Calculated properties

[r²SCAN+rVV10] Bi2SbSe4 (space group C2/m): energy of formation = -0.25 eV per atom